{"compound": "ScGaBiAlO6", "space_group": "R3", "method": "MACE-MPA-0 (machine-learned potential)", "single-crystal elastic constant C44 [GPa]": 61.28, "highest Γ-point phonon frequency of the simulation cell [cm^-1]": 661.1, "alloy formation enthalpy from the R3 parent compounds ScGa2AlO6 and ScBi2AlO6 [meV per atom]": -14.56, "ν_VRH": 0.291, "longitudinal wave velocity of the polycrystalline aggregate [km s⁻¹]": 5.918, "aggregate shear-wave velocity VS [km s⁻¹]": 3.210}
{"compound": "TiMoN2", "space_group": "P-6m2", "method": "PET-OMAD-S (machine-learned potential)", "single-crystal elastic constant C44 [GPa]": 158.3}
{"compound": "Ga5AsSb4", "space_group": "I-4m2", "method": "PBE", "remark": "doubtful", "single-crystal elastic constant C44 [GPa]": 36.25, "ν_VRH": 0.246, "empirically predicted hardness HV [GPa]": 4.379, "longitudinal wave velocity of the polycrystalline aggregate [km s⁻¹]": 4.046, "aggregate shear-wave velocity VS [km s⁻¹]": 2.347, "elastic Debye temperature θD [K]": 253.2}
{"compound": "Ga8Te2Se3S3", "space_group": "P3m1", "method": "PET-OMat-S+D3(BJ) (machine-learned potential)", "single-crystal elastic constant C44 [GPa]": 9.18, "highest Γ-point phonon frequency of the simulation cell [cm^-1]": 311.3}
{"compound": "CaGa2GeTe", "space_group": "P6_3mc", "method": "PBE", "single-crystal elastic constant C44 [GPa]": 20.02, "ν_VRH": 0.241, "longitudinal wave velocity of the polycrystalline aggregate [km s⁻¹]": 3.950, "aggregate shear-wave velocity VS [km s⁻¹]": 2.307, "elastic Debye temperature θD [K]": 253.3}
{"compound": "NbAsO5", "space_group": "P4/nmm", "method": "PBE", "single-crystal elastic constant C44 [GPa]": 37.85, "highest Γ-point phonon frequency of the simulation cell [cm^-1]": 962.1}
{"compound": "CuSnP2 (copper tin phosphide)", "space_group": "I-42d", "method": "PET-OMAD-S (machine-learned potential)", "single-crystal elastic constant C44 [GPa]": 22.25}
{"compound": "CrMoCN", "space_group": "P-6m2", "method": "PET-OMat-S (machine-learned potential)", "single-crystal elastic constant C44 [GPa]": 229.8, "ν_VRH": 0.243, "longitudinal wave velocity of the polycrystalline aggregate [km s⁻¹]": 8.957, "aggregate shear-wave velocity VS [km s⁻¹]": 5.216, "elastic Debye temperature θD [K]": 821.5}
{"compound": "Nb2Cr2CN", "space_group": "P4mm", "method": "PET-OMat-S (machine-learned potential)", "single-crystal elastic constant C44 [GPa]": 109.4, "ν_VRH": 0.274, "longitudinal wave velocity of the polycrystalline aggregate [km s⁻¹]": 7.614, "aggregate shear-wave velocity VS [km s⁻¹]": 4.249, "elastic Debye temperature θD [K]": 622.6}
{"compound": "LiNbO3-type LiTaO3", "method": "PBEsol", "single-crystal elastic constant C44 [GPa]": 92.38, "ν_VRH": 0.219, "longitudinal wave velocity of the polycrystalline aggregate [km s⁻¹]": 5.748, "aggregate shear-wave velocity VS [km s⁻¹]": 3.449, "elastic Debye temperature θD [K]": 518.7, "experimental value": "C44 94 GPa (single crystal, 298 K, constant field), Poisson's ratio 0.207 (trigonal, 298 K, Hill average of measured adiabatic single-crystal elastic constants), longitudinal speed of sound 6.19 km/s (acoustic velocity for backward Brillouin scattering), transverse speed of sound 3.514 km/s (trigonal, 298 K, Hill average of measured adiabatic single-crystal elastic constants), Debye temperature 452 K (diffraction, tantalum-rich crystal, X-ray Debye-Waller factor)"}
{"compound": "BaFe2PAs", "space_group": "I4mm", "method": "PET-OMat-S (machine-learned potential)", "single-crystal elastic constant C44 [GPa]": 39.83, "ν_VRH": 0.264, "longitudinal wave velocity of the polycrystalline aggregate [km s⁻¹]": 4.741, "aggregate shear-wave velocity VS [km s⁻¹]": 2.683, "elastic Debye temperature θD [K]": 331.9}
{"compound": "intermetallic BaSrBi", "space_group": "I4/mmm", "method": "PET-MAD-S 1.6 (machine-learned potential)", "single-crystal elastic constant C44 [GPa]": 19.05, "ν_VRH": 0.189, "longitudinal wave velocity of the polycrystalline aggregate [km s⁻¹]": 2.889, "aggregate shear-wave velocity VS [km s⁻¹]": 1.789, "elastic Debye temperature θD [K]": 169.8}
{"compound": "ordered AlP0.8As0.2", "space_group": "I-4", "method": "PET-OMAD-S+D3(BJ) (machine-learned potential)", "single-crystal elastic constant C44 [GPa]": 54.31, "ν_VRH": 0.291, "empirically predicted hardness HV [GPa]": 6.172, "longitudinal wave velocity of the polycrystalline aggregate [km s⁻¹]": 7.139, "aggregate shear-wave velocity VS [km s⁻¹]": 3.877, "elastic Debye temperature θD [K]": 471.5}
{"compound": "ordered Mg0.8Zn0.2O", "space_group": "R-3m", "method": "SevenNet-l3i5 (machine-learned potential)", "single-crystal elastic constant C44 [GPa]": 73.06}
{"compound": "ZrTi2NbN4 (zirconium titanium niobium nitride)", "space_group": "R3m", "method": "MACE-MPA-0 (machine-learned potential)", "single-crystal elastic constant C44 [GPa]": 164.6, "ν_VRH": 0.295, "longitudinal wave velocity of the polycrystalline aggregate [km s⁻¹]": 8.147, "aggregate shear-wave velocity VS [km s⁻¹]": 4.391, "elastic Debye temperature θD [K]": 664.8}
{"compound": "HfCoNiSi2 (hafnium cobalt nickel silicide)", "space_group": "I-4m2", "method": "PET-OMat-S (machine-learned potential)", "single-crystal elastic constant C44 [GPa]": 96.30}